Computed values

## KH8N3 (space group C2221), neutral H vacancy (VH) (site 1 of 4), 48 atoms per supercell
DFT (LDA) results
total magnetization of the cell: 1 Bohr magnetons
maximum local spin moment: 0.824 Bohr magnetons

## ordered Sc0.625Al0.375N (space group P2/m), Hg at the Al position (HgAl) (site 1 of 2), 1 in every 6 substituted
DFT-r2SCAN results
remark: doubtful: the moment doesn't fit the electron count, so bands are partly filled on this k-mesh
total magnetization of the cell: 0.875 Bohr magnetons
maximum local spin moment: 0.177 Bohr magnetons

## chalcopyrite AgInS2 (space group I-42d), Zr substituting for In, 1 in 8
DFT-PBEsol results
remark: doubtful
total magnetization of the cell: 0.186 Bohr magnetons
maximum local spin moment: 0.067 Bohr magnetons

## wolframite-type MoMgO4 (space group P2/c), Si at the O position (SiO) (next to 1 Mg and 2 Mo), 1 in every 16 substituted
PBEsol+SOC results
total magnetization of the cell: 0.003 Bohr magnetons
maximum local spin moment: 0.002 Bohr magnetons